DFT results

When triclinic C11H16Cl3N5Pd (P-1) is calculated with r2SCAN+rVV10 with HSE06 band edges (remark: only lower bounds), the p type limit above valence band is 1.43 eV. When antifluorite magnesium methanide is calculated with r2SCAN with HSE06 band edges, the p type limit above valence band is 0.19 eV and the n type limit below conduction band is -0.13 eV. We ran r2SCAN with HSE06 band edges on orthorhombic YMgInS4 (Imma) and found that its p type limit above valence band is 1.30 eV and its n type limit below conduction band is -0.50 eV. We ran r2SCAN+rVV10 with HSE06 band edges on cubic Hg3Se2Cl2 (I213) and found that its p type limit above valence band is 0.81 eV and its n type limit below conduction band is 0.11 eV. When monoclinic Mg2Cd2Te3Se (C2) is calculated with r2SCAN+rVV10 with HSE06 band edges, the p type limit above valence band is 0.17 eV and the n type limit below conduction band is -0.14 eV. When tetragonal AgCuCdSiTe4 (I-4) is calculated with r2SCAN+rVV10 with HSE06 band edges (remark: only lower bounds), the p type limit above valence band is 0.03 eV and the n type limit below conduction band is 0.80 eV. We ran r2SCAN with HSE06 band edges on defect chalcopyrite HgAl2Se4 and found that its p type limit above valence band is 0.81 eV and its n type limit below conduction band is 0.11 eV. We ran r2SCAN with HSE06 band edges on orthorhombic Ba3Al2F12 (Pnnm) (remark: only lower bounds) and found that its p type limit above valence band is 0.65 eV. When orthorhombic BaSr3O4 (Cmmm) is calculated with r2SCAN with HSE06 band edges (remark: only lower bounds), the p type limit above valence band is 0.30 eV and the n type limit below conduction band is -0.19 eV. We ran r2SCAN with HSE06 band edges on ZnTaO3F (P-1) (remark: only lower bounds) and found that its p type limit above valence band is 2.44 eV and its n type limit below conduction band is 1.40 eV. When kesterite Ag2ZnGeS4 is calculated with r2SCAN with HSE06 band edges, the p type limit above valence band is 0.20 eV and the n type limit below conduction band is 0.57 eV. We ran r2SCAN with HSE06 band edges on rhombohedral K2Zr(BO3)2 (R-3m) (remark: only lower bounds) and found that its p type limit above valence band is 0.09 eV and its n type limit below conduction band is 0.22 eV.